formula & symmetry & method & theoretical smallest direct gap [eV] \\
\hline
K2Sb2Al2O7 & P-3m1 & HSE & 4.750 \\